Calculated properties

Fe1 Ni1 Si2 Zr1 (space group #119) was studied in DFT (r2SCAN), where its AFM ordering temperature (T$_N$) equals 116 K.
SnIrO4 (space group Cmmm) was studied in DFT (r2SCAN), where its AFM ordering temperature (T$_N$) equals 85 K and its highest magnon speed equals 18 km/s.
Within DFT (r2SCAN), Sc2CoP (space group Amm2) is found to have an AFM ordering temperature (T$_N$) of 258 K and a magnon velocity (minimum) of 16 km/s.
Within DFT (r2SCAN), La2CoSn2 (space group C2/m) is found to have an AFM ordering temperature (T$_N$) of 99 K, a T$_{MFA}$ of 130 K, a T$_{CW}$ of 8.9 K, a magnon energy bandwidth of 105 meV and a highest magnon speed of 39 km/s.
Ti2PtZn (space group I4/mmm) was studied in DFT (r2SCAN), where its AFM ordering temperature (T$_N$) equals 190 K, its T$_{CW}$ equals 207 K and its highest magnon speed equals 19 km/s.
Within DFT (r2SCAN), Pd5 Pt4 V4 (space group #87) is found to have an AFM ordering temperature (T$_N$) of 102 K, a T$_{MFA}$ of 286 K, a T$_{CW}$ of 184 K and a magnon energy bandwidth of 191 meV.
Al2 Mn1 Si1 (space group #194) was studied in DFT (r2SCAN) (remark: The state that began with all its spins parallel has lost its moments, and lies 12 meV per spin above this order in r2SCAN, which is far less than parallel spins do in the model. So its spins don't follow the model, and none of these values can be relied on), where its AFM ordering temperature (T$_N$) equals 96 K, its T$_{MFA}$ equals 190 K, its T$_{CW}$ equals -293 K and its highest magnon speed equals 120 km/s.
C$_{12}$H$_9$ClMnN$_8$ (space group #2) was studied in DFT (r2SCAN), where its AFM ordering temperature (T$_N$) equals 5.3 K, its T$_{MFA}$ equals 126 K, its T$_{CW}$ equals -108 K, its magnon energy bandwidth equals 7.1 meV and its highest magnon speed equals 3.9 km/s.
Within DFT (r2SCAN), Mg11 Mn2 O13 (space group #71) is found to have an AFM ordering temperature (T$_N$) of 118 K, a T$_{MFA}$ of 272 K, a T$_{CW}$ of -269 K, a magnon energy bandwidth of 29 meV and a highest magnon speed of 13 km/s.
Al2 Hf1 Sc4 (space group #166) was studied in DFT (r2SCAN), where its AFM ordering temperature (T$_N$) equals 109 K and its T$_{MFA}$ equals 174 K.
La2CoPt (space group Amm2) was studied in DFT (r2SCAN), where its AFM ordering temperature (T$_N$) equals 296 K, its T$_{CW}$ equals 115 K, its magnon energy bandwidth equals 237 meV, its highest magnon speed equals 77 km/s and its magnon velocity (minimum) equals 24 km/s.
Fe1 Ru2 Zr3 (space group #123) was studied in DFT (r2SCAN), where its AFM ordering temperature (T$_N$) equals 509 K, its T$_{MFA}$ equals 687 K, its T$_{CW}$ equals 610 K, its magnon energy bandwidth equals 373 meV, its highest magnon speed equals 31 km/s and its magnon velocity (minimum) equals 21 km/s.
Within DFT (r2SCAN), Cu2 Mn1 O6 Pa1 (space group #1) is found to have an AFM ordering temperature (T$_N$) of 98 K, a T$_{MFA}$ of 171 K, a T$_{CW}$ of -38 K, a magnon energy bandwidth of 122 meV, a highest magnon speed of 5.1 km/s and a magnon velocity (minimum) of 1.8 km/s.
In the lab, Cu3 Gd1 O8 Pb2 Sr2 (phase not stated) shows a Néel temperature of 2.3 K (Gd sublattice ordering). Cu3 Gd1 O8 Pb2 Sr2 (space group #123) was studied in DFT (r2SCAN), where its AFM ordering temperature (T$_N$) equals 234 K and its T$_{MFA}$ equals 405 K.
Heusler Fe2TiSn (space group Fm-3m) was studied in DFT (r2SCAN), where its AFM ordering temperature (T$_N$) equals 256 K, its T$_{MFA}$ equals 536 K and its magnon energy bandwidth equals 535 meV.
Within DFT (r2SCAN), FeCoGa2 (space group P4/mmm) (remark: The state that began with all its spins parallel has reversed spins on Co, and lies 1.4 meV per spin above this order in r2SCAN, which is far less than spins in those directions do in the model. So its spins don't follow the model, and none of these values can be relied on) is found to have an AFM ordering temperature (T$_N$) of 371 K, a T$_{MFA}$ of 480 K, a T$_{CW}$ of -655 K, a highest magnon speed of 100 km/s and a magnon velocity (minimum) of 35 km/s.